p(2×2) asymmetric-dimer structure of clean Si0.5Ge0.5(100), reaction AsH3 → AsH2* + H*, 1.22 nm² surface unit cell | r2SCAN+rVV10 (remark: one random arrangement of the alloy) | dTS(As–Si) of the bond formed in the reaction: 2.38 Å | dTS(H–Ge) of the bond formed in the reaction: 1.92 Å | As–H separation at the saddle point for the bond that breaks: 1.75 Å | TS imaginary frequency (lower bound): 738 cm^-1 | ZPE correction to the transition-state energy, relative to the separated reactants: -0.04 eV
ruthenium adatom on the mixed aluminum–ruthenium termination of Os2Al3-type Ru2Al3(110), unreconstructed | DFT-PBEsol (remark: the same calculation in r2SCAN missed its lab check on pure metals' adatoms; its lowest form is Ru on Al's site plus Al adatom; this ideal face wouldn't be stable in equilibrium; uses lower magnetic states in which it wasn't relaxed) | saddle-point energy for migration across [-110] relative to the path's lowest metastable state: 0.84 eV
the intermediate in the aqueous cleavage of the Si-O bond of Si(OSiH3)(OH)2-OH (a cluster model of SiO2) by H3PO4, 3 further explicit waters, etchant at 1 mol/L, associative path; at this point: adduct | ωB97M-V/SMD//B3LYP-D4 | Wiberg bond index of the Si–O bond to the leaving group: 0.32 | central Si atomic charge (IAO): 1.89 e | partial charge on the leaving oxygen from intrinsic atomic orbital analysis: -0.70 e
monoclinic HfO2 (P21/c), interstitial B, charge -2, spin 1/2, about C1 symmetry, nucleus: B with 1 O at 1.48 Å and 5 Hf at 2.26 to 2.83 Å, part of the defect and with the most spin | r2SCAN on HSE06 geometries (remark: this charge is never the stable one; in a test radical the isotropic part was over 25% off the all-electron value) | ¹¹B Fermi contact term A_iso: 58.1 MHz | ¹¹B anisotropic hyperfine constant b (A∥ = a + 2b): 28.6 MHz
Al(CH3)2Cl* + RuF5* → Al(CH3)2ClF* + RuF4* step on the (100) surface of RuAl with Al termination | optB88-vdW//rev-vdW-DF2 (remark: this method puts whole depositions too far uphill) | energy of reaction with all species adsorbed separately: -2.19 eV
electron-impact fragmentation of SiFI3 gas into the cation SiFI2⁺ and the atomic anion I⁻ | r2SCAN-D4//ωB97X-D3(BJ) (remark: not checked against measurements) | thermochemical onset at 0 K: 7.53 eV
interstitial H in amorphous In-Ga-Zn oxide (In:Ga:Zn = 2:2:1), 168-atom sample no. 3 | hybrid DFT (HSE06) (remark: a learned potential made the glass; the activation energy is too high, to judge by measurements) | macroscopic migration barrier, highest saddle on the easiest long-range path minus deepest-site energy, q = +1: 1.32 eV
fcc Cu(110) surface with one Al adatom per surface cell, surface cell area 108 Å² | PBEsol + Boltzmann transport (remark: the same calculation in r2SCAN missed its lab check) | diffusivity of surface scattering, 1 - p (0 if perfectly specular): 0.335 | Δρ·d per surface, thick-film limit, averaged over current directions: 4.39 μΩ cm nm | thickness-normalised excess resistivity Δρ·d for one surface of a thick film, current in the [1-10] direction: 3.40 μΩ cm nm | thickness-normalised excess resistivity Δρ·d for one surface of a thick film, current in the [001] direction: 5.39 μΩ cm nm | cross section for diffuse scattering per defect: 24.3 Å² | Δ(ρd) at 1 defect/nm², relative to the clean surface: 3.18 μΩ cm nm
β-trisilicon tetranitride, Os on the Si site (Os_Si), total magnetization (μB): 1 for q = +1, 0 for q = 0 | DD-r2SCAN | mass-weighted atomic displacement between the relaxed +1 and 0 charge states: 1.74 amu^½ Å | largest atom displacement on changing charge state, +1/0: 0.11 Å
t-phase ZrO2 (P42/nmc) doped with 6.25% Sc (cation-site basis) and 3.12% F (anion-site basis), cell and ions relaxed to zero stress, single Zr30Sc2O62F2 SQS cell | DFT (LDA) (remark: not checked against measurements) | smallest pseudocubic lattice constant: 5.032 Å | intermediate edge length of the pseudocubic cell: 5.032 Å | longest pseudocubic lattice parameter: 5.110 Å
gas-phase Br-loss channel [GaBrI]⁺ → [GaI]⁺ + Br | ωB97M-V//ωB97X-D3(BJ) (remark: not checked against measurements) | reaction energy for dissociation at 0 K: 3.02 eV
low-density amorphous InGaZnO4 (5.24 g/cm³), O vacancy (charge +1; the missing O was bonded to 1 In and 2 Zn; nearest metals Zn at 2.1 Å, Zn at 2.2 Å, In at 2.2 Å, Zn at 3.5 Å and In at 5.0 Å) | HSE06 on r2SCAN geometries (remark: not checked against measurements; a learned potential made the glass; this form is never the stable one in HSE06) | root-mean-square width of the entire electron spin resonance spectrum arising from indium, gallium and hydrogen hyperfine interactions: 444.8 mT | second-moment width √M2 of the full In, Ga and H ESR hyperfine envelope omitting the nucleus with the largest share of M2: 33.4 mT | spin participation ratio (as a fraction of a cell of about 170 atoms): 0.035
clean (010) face of orthorhombic NiSi (Pnma, shortest axis b), C atom (bonded to 2 H, C and S) of intact adsorbed EtSH, surface coverage 0.89 nm⁻² | r2SCAN ΔSCF on r2SCAN+rVV10 geometries (remark: not checked against measurements; the thin slab distorts; the surface is metastable, as it has a lower form; at best metastable, as a reacted form is lower) | core-level C 1s binding-energy shift (relative to C bonded to 2 H, C and S in gaseous EtSH, after adding the adsorbate-free surface's work function): -1.27 eV | initial-state part of the C 1s shift (relative to C bonded to 2 H, C and S in gaseous EtSH, after adding the adsorbate-free surface's work function): 1.06 eV | final-state (screening) part of the C 1s shift (relative to C bonded to 2 H, C and S in gaseous EtSH, after adding the adsorbate-free surface's work function): -2.33 eV
first transition state in the aqueous oxidation of the Si-Ge bond of SiH2(OH)-Ge(SiH3)3 (a cluster model of SiGe) by peracetic acid, 3 further explicit waters, etchant at 1 mol/L, multistep oxidation; at this point: Si-O forms and H transfer | ωB97M-V/SMD//B3LYP-D4 | Wiberg bond index of the Si–Ge bond to the leaving group: 0.89 | central Si atomic charge (IAO): 0.94 e | partial charge on the leaving germanium from intrinsic atomic orbital analysis: -0.34 e | WBI(Si–O, forming): 0.30
clean (0001) facet of Ru, reaction Ru(PhEt)(Et-chd) → Ru(PhEt)* + Et-chd* (Ru(PhEt)(Et-chd) = (1-ethyl-1,4-cyclohexadiene)(ethylbenzene)ruthenium) at a full inhibitor layer of acetylacetone (enol) (bound by Hacac → C5H7O2* + ½ H2; 2.5 per nm²), less one molecule per cell,, 1.57 nm² surface unit cell | r2SCAN+rVV10 (remark: not checked against measurements; a spectator ligand has slipped on or left its metal; the inhibitors move aside, over an unknown barrier) | ΔEr for forming the adsorbed products from the non-interacting reactants: -1.03 eV
reaction Al(CH3CH(CH2)CH3)3Cl* + ScCp2* → Sc(CH3CH(CH2)CH3)Cp2* + Al(CH3CH(CH2)CH3)2Cl* on Al/Sc-terminated Al3Sc(111) | rev-vdW-DF2 (remark: this method puts whole depositions too far uphill; a pose with a barely broken bond is lower) | energy of reaction with all species adsorbed separately: -0.11 eV